First-principles data

1. Nb8CN7 in C2/m, no. 12, +1% strain along the [100] axis, no transverse cell relaxation: optB88-vdW density of states within about 0.4 eV of the Fermi level 0.287 states/eV per atom
2. RbAu4Cd6 in P-6m2, no. 187: GGA-PBEsol density of states within about 0.4 eV of the Fermi level 0.357 states/eV per atom
3. L10 FePd, AFM stacking of FM (110) layers: GGA-PBEsol (remark: doubtful) density of states within about 0.4 eV of the Fermi level 1.642 states/eV per atom
4. Ti7NiSi8 in Pm, no. 6: LDA density of states within about 0.4 eV of the Fermi level 0.581 states/eV per atom
5. quadruple perovskite CaCu3Ru4O12: vdW-DF-C09 density of states within about 0.4 eV of the Fermi level 0.771 states/eV per atom, largest spin moment on one atom 0.000 μB
6. HfNbTi2O8 in Cmm2, no. 35, at 2.5 gigapascals: r²SCAN (remark: doubtful) density of states within about 0.4 eV of the Fermi level 0.292 states/eV per atom, spin polarisation near the Fermi level 70.65 %
7. Co3Ni5Si8 in Pm, no. 6: LAK density of states within about 0.4 eV of the Fermi level 0.301 states/eV per atom
8. orthorhombic TiNiSi in Pnma, -2% biaxial strain in the (001) plane: GGA-PBEsol density of states within about 0.4 eV of the Fermi level 0.503 states/eV per atom, energy relative to the unstrained cell 11.69 meV/atom, mean in-plane stress, positive in tension -7.511 GPa
9. NbTi3O8 in C2/m: SCAN (remark: doubtful: the average over energy may be far from the value at the Fermi level itself, and can even change the other way) density of states within about 0.4 eV of the Fermi level 0.353 states/eV per atom
10. TaW3S2Se6 in Pm, no. 6, under uniaxial strain of -1.5% in the [001] direction: GFN1-xTB (tight binding) density of states within about 0.4 eV of the Fermi level 0.269 states/eV per atom, energy relative to the unstrained cell 1.150 meV/atom, uniaxial stress, positive in tension -1.471 GPa
11. Mo4AlC3 in P63/mmc: rSCAN density of states within about 0.4 eV of the Fermi level 0.627 states/eV per atom
12. Mo2VReS8 in Pmm2, no. 25, ε_biax = +3% in the (010) plane: PBE+D3(BJ) density of states within about 0.4 eV of the Fermi level 0.393 states/eV per atom, energy relative to the unstrained cell 20.18 meV/atom, mean in-plane stress, positive in tension 6.461 GPa
13. TaVNbCN2 in Amm2, -3% biaxial strain in the (010) plane: r²SCAN density of states within about 0.4 eV of the Fermi level 0.315 states/eV per atom, energy relative to the unstrained cell 38.49 meV/atom, mean in-plane stress, positive in tension -19.10 GPa
14. VTa2NbO8 in Cmmm, -3% biaxial strain in the (010) plane, other dimensions held: GGA-PBEsol density of states within about 0.4 eV of the Fermi level 0.449 states/eV per atom, spin polarisation near the Fermi level 22.96 %, largest spin moment on one atom 1.807 μB, mean in-plane stress, positive in tension -20.71 GPa
15. Pb3Si5C4Ge4 in P3m1, no. 156, at 5 gigapascals: LAK density of states within about 0.4 eV of the Fermi level 0.145 states/eV per atom
16. Ru7B3 in P63mc, no. 186, ε_biax = -1% in the (10-10) plane: r²SCAN density of states within about 0.4 eV of the Fermi level 0.804 states/eV per atom, energy relative to the unstrained cell 3.626 meV/atom, mean in-plane stress, positive in tension -5.055 GPa